Simulation summary

| crystal | system | method | remark | coating-induced spin moment change of the ferromagnetic slab [μB per molecule] |
|---|---|---|---|---|
| pristine Co(0001) | ordered monolayer of the phosphonic acid C8H19O3P (R-PO(OH)2 → RPO3H* + ½ H2, R = octyl), molecules packed at 3.17 per nm², 1 to a cell | r2SCAN+rVV10 on rev-vdW-DF2 geometries | not checked against measurements; uncertain by about 0.2 μB | 0.4 |